Computed values

We ran rev-vdW-DF2 on Fe interstitial inside the layer of free-standing monolayer 1T-PtSe2 and found that its most stable charge with Fermi level in mid gap is 0.00 e. When one S atom captured by the Rh monovacancy in RhAl (rhodium aluminide) (Pm-3m, no. 221) (8 Al and 5 Rh around the sulfur atom) is calculated with DFT (r2SCAN) (remark: not checked against measurements; the small cell strains the interstitial, raising its energy), the binding energy of interstitial S to the vacancy (positive if they attract, without zero-point energy) is 3.63 eV and the binding energy of interstitial S to the vacancy (positive if they attract, with zero-point energy) is 3.67 eV. We ran HSE06-D3(BJ)//r2SCAN+rVV10 on the reaction O-Sn(iPr)(NMe2)2* + NH3 → O-Sn(iPr)(NH2)(NMe2)* + HNMe2 (co-reactant's ligand exchange; following O-H* + Sn(iPr)(NMe2)3 → O-Sn(iPr)(NMe2)2* + HNMe2; the grafted Sn is bonded to one O of the surface) on α-cristobalite SiO2(101) with 4.9 single silanols per nm² (1.63 nm² cell) and found that its calculated gap of the thin slab with its surface states (before the step) is 5.02 eV, its highest occupied level of the slab (before the step, relative to vacuum) is -6.10 eV, its lowest unoccupied level of the slab (before the step, relative to vacuum) is -1.08 eV, its calculated gap of the thin slab with its surface states (after the step, with any gaseous product gone) is 4.53 eV, its highest occupied level of the slab (after the step, with any gaseous product gone, relative to vacuum) is -5.60 eV and its lowest unoccupied level of the slab (after the step, with any gaseous product gone, relative to vacuum) is -1.07 eV. When H_i in a-In-Ge-O (In:Ge = 5:1) (site-averaged value) is calculated with HISS (remark: a learned potential made the glass; not checked against measurements; some of its traps are shallow in r2SCAN, and may ionise in a larger cell), the energy as a hydroxyl beside two trapped electrons less that as a hydride (charge -1) is -0.61 eV. When InMe3 adsorbed on β-Si3N4(10-10) with 4.5 NH2 and 4.5 NH per nm² (undissociated, 0.76 molecules/nm²) is calculated with RPBE-D3//r2SCAN+rVV10 (remark: not checked against measurements), the adsorption energy (negative if bound) is -1.11 eV. We ran hybrid DFT (HSE06) on a single Mn atom adsorbed on a suspended 2H-WSe2 monolayer (remark: such sites, shapes and spins missed their lab check) and found that its net spin moment (charge +1) is 6 μB, its distance from the Mn atom to its nearest neighbour, Se (charge +1) is 2.74 Å, its height of the Mn atom above the sheet's outer atomic plane (charge +1) is 1.93 Å, its Bader charge of the Mn atom (charge +1) is 0.78 e, its net spin moment (charge 0) is 5 μB and its distance from the Mn atom to its nearest neighbour, Se (charge 0) is 3.35 Å. When Mo-site-doped 2H-MoTe2 (P63/mmc) with an atomic ratio Ta/(Mo + Ta) of 2% (2.6×10²⁰ cm⁻³) (layered bulk, neutral dopants in a periodic supercell, undoped r2SCAN+rVV10 lattice parameters, without SOC) is calculated with TASK on r2SCAN+rVV10 geometries (remark: not checked against measurements), the band velocity relative to the undoped band's (corrected for the array's band folding, at the Fermi surface) is 0.93, the spectral weight kept by the unfolded band (at the Fermi surface) is 71 %, the share of the band on Ta (at the Fermi surface) is 4.4 % and the share of the band on the replaced atom before doping (at the Fermi surface) is 1.4 %. When a substrate-free layer, 3.09 nm thick, parallel to the (101) plane of Os2Al3 (I4/mmm, no. 139) (51 atomic planes, both surfaces truncated at the Al plane 0.59 Å above the next Al plane, current in the [010] direction at 300 K, site-projected within atomic spheres) is calculated with DFT (r2SCAN) (remark: magnetic here, unlike the bulk, perhaps spuriously; functionals differ widely on its moments), the share of the ballistic conductance (layer 37 from the top, Al) is 0.4 %, the share of the ballistic conductance (layer 38 from the top, Os) is 4.3 %, the share of the ballistic conductance (layer 39 from the top, Os) is 4.1 %, the share of the ballistic conductance (layer 40 from the top, Al) is 0.4 %, the share of the ballistic conductance (layer 41 from the top, Al) is 0.2 % and the share of the ballistic conductance (layer 42 from the top, Al) is 0.4 %. When the reaction Mo(CH3NCH2)(N(CH3)2)3* → Mo(N(CH3)2)3* + CH3NCH2* on Si-terminated Mo5Si3(110) is calculated with rev-vdW-DF2 (remark: this method puts whole depositions too far uphill), the reaction energy (each species adsorbed separately) is -1.43 eV. We ran ωB97X-D3(BJ) on the TS for gas-phase protolytic ligand exchange between WBr5 and HN(CH3)2 forming W(N(CH3)2)Br4 with release of HBr (doublet PES) and found that its magnitude of the imaginary frequency is 742 cm-1, its total Hirshfeld charge on the first reactant's atoms is -0.13 e and its net spin population on the first reactant's atoms is 1.01. When the tetragonal (P42/nmc) phase of Hf0.5Zr0.5O2 with cation-site Y on 12.5% of cation sites and anion-site F on 6.25% of anion sites (zero external stress, random alloy modelled by one Hf14Zr14Y4O60F4 SQS) is calculated with r2SCAN+rVV10 (remark: the tetragonal cell is distorted, and is tetragonal only on average), the mean Bader charge of Y is 2.26 e, the mean Bader charge of Hf is 2.73 e, the mean Bader charge of Zr is 2.70 e, the mean Bader charge of O is -1.37 e and the mean Bader charge of F is -0.81 e. When an O atom (bonded to 1 H at 0.97 Å, 1 Zn at 2.11 Å and 2 In at 2.20 to 2.42 Å; bonded to the added H; 2.0 Å into the amorphous InGaZnO4 from the interface) at an O vacancy with added H and F (charge +2; 2.9 Å into the amorphous InGaZnO4 from the interface) in a stack of all-amorphous SiO2-on-InGaZnO4 stack is calculated with PBEsol ΔSCF on HSE06 geometries (remark: atoms' shifts narrowly missed their lab check; one small model of the interface; includes a wider rearrangement of the stack), the core-level O 1s binding-energy shift (relative to the mean line inside the amorphous InGaZnO4 without the defect) is 1.37 eV, the initial-state part of the O 1s shift (relative to the mean line inside the amorphous InGaZnO4 without the defect) is 0.71 eV and the final-state (screening) part of the O 1s shift (relative to the mean line inside the amorphous InGaZnO4 without the defect) is 0.66 eV. We ran rev-vdW-DF2 on TaH(NH2)Cp2 adsorbed on N-terminated ε-TaN(10-11) (remark: an adsorbate's ring lies on the surface, and has nearly left its metal) and found that its shortest bond from adsorbate Ta to surface N is 2.07 Å, its shortest bond from adsorbate Ta to surface Ta is 3.00 Å, its shortest bond from adsorbate C to surface Ta is 2.23 Å, its shortest bond from adsorbate H to surface Ta is 2.05 Å, its shortest bond from adsorbate N to surface Ta is 2.33 Å and its longest Ta-C bond length within the adsorbate is 2.69 Å. We ran PBEsol on rescaled r2SCAN geometries on a substrate-free layer, 1.65 nm thick, parallel to the (101) plane of Pt2Si (diplatinum silicide) (I4/mmm, no. 139) ([010] transport at 300 K, 15 atomic layers, two Pt-terminated surfaces with an as-cut outer Pt–Si interlayer distance of 0.82 Å) (remark: not checked against measurements) and found that its ballistic conductance per width (Fermi level shifted by -0.2 eV) is 9.78 G₀/nm, its ballistic conductance per width (Fermi level shifted by -0.1 eV) is 9.71 G₀/nm, its ballistic conductance per width (Fermi level shifted by +0.1 eV) is 9.44 G₀/nm and its ballistic conductance per width (Fermi level shifted by +0.2 eV) is 9.51 G₀/nm. We ran transition-state theory on RPBE with r2SCAN+rVV10's prefactor on an isolated W adatom at the A-type step (square microfacet) of Re(0001) (remark: the same calculation in r2SCAN+rVV10 missed its lab check on barriers) and found that its rate per path of hopping on the terrace (25 °C) is 18000 s⁻¹, its rate per path of hopping on the terrace (100 °C) is 760000 s⁻¹, its rate per path of hopping on the terrace (250 °C) is 5.7e+07 s⁻¹ and its rate per path of hopping on the terrace (400 °C) is 6.1e+08 s⁻¹. When an O atom (bonded to 2 In and 2 Zn; 3.02 Å from the defect) at interstitial H (charge +1; as a hydroxyl; nearest metals Zn at 2.4 Å, Zn at 2.5 Å, In at 2.6 Å, Zn at 2.6 Å and Zn at 3.0 Å) in amorphous In-Zn oxide (In:Zn = 2:1) is calculated with DFT (r2SCAN) (remark: such values missed their lab check; a learned potential made the glass), the quadrupole coupling C_Q of ¹⁷O is -2.02 MHz and the field-gradient asymmetry η is 0.49. We ran DFT (r2SCAN) on an O atom (bonded to 3 In and 1 Zn; 3.14 Å from the defect) at an O vacancy (charge 0; the missing O was bonded to 3 In; nearest metals In at 1.9 Å, In at 2.0 Å, In at 2.6 Å, Ga at 2.7 Å and Ga at 3.2 Å) in non-crystalline In–Ga–Zn oxide with [In]:[Ga]:[Zn] = 2:1:3 (remark: not checked against measurements; a learned potential made the glass; with the core hole its sign may differ) and found that its initial-state O 1s binding-energy shift (relative to its element's mean in the defect-free film) is 0.01 eV and its initial-state O 1s binding-energy shift (relative to the same atom without the defect) is -0.03 eV. We ran HSE06 on r2SCAN geometries on an H on metal at an O vacancy holding one H (charge +1) in non-crystalline In–Ga–Zn oxide with [In]:[Ga]:[Zn] = 3:1:1 (remark: such values missed their lab check, which had only other elements; a learned potential made the glass; some sites include a lasting rearrangement of the glass) and found that its size of the quadrupole coupling C_Q of ²H (mean over 24 sites) is 0.053 MHz, its size of the quadrupole coupling C_Q of ²H (lowest of 24 sites) is 0.017 MHz, its size of the quadrupole coupling C_Q of ²H (highest of 24 sites) is 0.090 MHz, its scatter (1σ) of the size of the quadrupole coupling C_Q of ²H (over 24 sites) is 0.017 MHz, its size of the quadrupole coupling C_Q of ²H (mean over the 7 sites where it's bonded to 2 In) is 0.052 MHz and its size of the quadrupole coupling C_Q of ²H (mean over the 7 sites where it's bonded to 1 In and 1 Ga) is 0.060 MHz. We ran DFT (r2SCAN) on the V-C pair (V on Cu's site and interstitial C) in Cu (Fm-3m) (108-site supercell, 1.83 Å apart, sharing 4 host neighbours, C beside 5 Cu) and found that its change in the relaxation volume on pairing is -1.1 Å³, its largest displacement of a host atom is 0.15 Å, its Bader charge of V is 1.15 e, its shortest V-Cu distance is 2.51 Å, its displacement of V off the lattice site is 0.10 Å and its Bader charge of C is -1.10 e. When the gas-phase dissociative electron attachment e⁻ + SeCl(OSiMe3) → SeCl⁻ + OSiMe3 is calculated with CCSD(T)//ωB97X-D3(BJ) (remark: not checked against measurements), the thermochemical threshold energy at 0 K is 0.50 eV. We ran ωB97M-V//r2SCAN+rVV10 on the reaction Zr* + 4 F* + 2 PEt3(g) → Zr vacancy + ZrF4(PEt3)2(g) at a top Zr atom (originally bonded to 6 F) on β-ZrF4 (100) surface (1.54 nm² surface cell) (remark: not checked against measurements) and found that its overall reaction energy per atom removed is 1.70 eV. We ran r2SCAN on HSE06 geometries on Os on Al's site in α-Al2O3 (R-3c) (charge 0, spin 1/2, about C3 symmetry, nucleus: O with 4 Al at 1.84 to 1.99 Å, 4.39 Å from the atom with the most spin, mean of 3 alike) and found that its quadrupole coupling eQVzz/h of ¹⁷O is 2.12 MHz and its net spin on the atom (in its Voronoi cell) is 0.002 electrons. When the gas-phase reaction WF6 + Si(OH)(OSiH3)3 → W(OH)F5 + SiF(OSiH3)3 (second reactant: a molecular model of a lone silanol; surface modeled: silica) is calculated with transition-state theory with Eckart tunneling on r2SCAN-D4//ωB97X-D3(BJ) (remark: not checked against measurements; a lower saddle may exist), the log10 of the rate constant in cm³ molecule⁻¹ s⁻¹ (100 °C, high-pressure limit) is -25.1, the log10 of the rate constant in cm³ molecule⁻¹ s⁻¹ (200 °C, high-pressure limit) is -23.4, the log10 of the rate constant in cm³ molecule⁻¹ s⁻¹ (300 °C, high-pressure limit) is -22.2 and the log10 of the rate constant in cm³ molecule⁻¹ s⁻¹ (400 °C, high-pressure limit) is -21.4. We ran r2SCAN + T-matrix on interstitial Cu in zinc-blende InP (F-43m) (charge +1) (remark: not checked against measurements; the defect's scattering is probably a little low; a charged defect's resonance can depend on the cell's size; rough, as an atom is too loosely held to be harmonic) and found that its lowest resonant phonon-scattering frequency (sharp or broad, from the scattering phase shifts) is 1.3 THz.